Computed values

Within PBE, the neutral Te(S) defect (site 1 of 2) in ordered GeS0.5Te0.5 (Cm, no. 8) (32-atom supercell, referenced to the pure elements) (remark: doubtful: it includes the strain energy of another functional's geometry) is found to have an E_form of 0.7 eV.